LaMg2Ni2 [#12], (1 0 0) slab, terminated by half a plane of La, with Mg beneath by r2SCAN => vacuum work function 2.50 eV
CaMg4Sn2 [P42/mnm], (110) surface, ending in Ca2Sn2 over 2 Mg by r2SCAN => vacuum work function 3.51 eV
LaPtSn3 [#65], (0 0 1) slab, LaSn-terminated, with PtSn2 beneath by r2SCAN => vacuum work function 3.08 eV
LaTiNbIr2 [#119], (1 0 1) slab, terminated by half a plane of La, with Ti beneath by r2SCAN => vacuum work function 2.88 eV
La5Si3O [#140], (1 0 1) slab, La-terminated, with SiO beneath by r2SCAN => vacuum work function 2.37 eV
Th6Mg23 [#225], (1 1 0) slab, terminated by 2 Mg, with 2 Mg beneath by r2SCAN => vacuum work function 3.62 eV
LaNiRhSbP [P4/nmm], (001) surface, ending in half a plane of Sb over La by r2SCAN => vacuum work function 4.44 eV
CeCr4Al8 [#139], (1 1 0) slab, terminated by half a plane of Cr, with 2 Al beneath by r2SCAN => vacuum work function 4.25 eV
Sc2Cr4Si5 [#72], (1 1 0) slab, Sc-terminated, with 4 Si beneath by r2SCAN => vacuum work function 3.49 eV
Mg2RhZn [#63], (1 0 0) slab, Mg-terminated, with RhZn beneath by r2SCAN => vacuum work function 3.26 eV
Ti5C4N [#71], (0 1 1) slab, terminated by half a plane of N, with Ti beneath by r2SCAN => vacuum work function 4.09 eV
Cu3AlSe4 [#121], (1 0 1) slab, terminated by half a plane of Cu, with Se, Cu, Se and Al beneath by r2SCAN => vacuum work function 5.78 eV
Y3Mg3Ir2Pd [#189], (11-20) slab, terminated by half a plane of Mg, with 2 Mg beneath by r2SCAN => vacuum work function 3.47 eV
boron carbide [#1], (0 0 1) slab, B3C-terminated, with 2 B, 2 B, C, C and B beneath by r2SCAN => vacuum work function 5.77 eV
Pd2MnSn [Fm-3m], (100) surface, ending in MnSn over 2 Pd by r2SCAN => vacuum work function 4.09 eV
NbN [Fm-3m], (331) surface, ending in N over Nb by r2SCAN => vacuum work function 3.89 eV [lab value: NbN (Fm-3m): work function = 4.72 eV (MOCVD film, few at.% C and O)]